## single quintuple layer of In2Se2Te in the α-In2Se3 type with Se-In-Se-In-Te atomic sheets from the bottom, coherent reversal at constant lattice from tetrahedral-bottom, octahedral-top, s = all-atom path length, polar form with tetrahedral site at bottom
r2SCAN+rVV10 results
remark: not checked against measurements; rough, as the gap is nearly or fully closed
electrostatic potential step at s = 2.72 Å (vacuum above minus below): 0.48 V
electrostatic potential step at s = 3.12 Å (vacuum above minus below): 0.86 V
electrostatic potential step at s = 3.52 Å (vacuum above minus below): 1.11 V
electrostatic potential step at s = 3.91 Å (vacuum above minus below): 1.30 V
electrostatic potential step at s = 4.29 Å (vacuum above minus below): 1.42 V
electrostatic potential step at s = 4.68 Å (vacuum above minus below): 1.49 V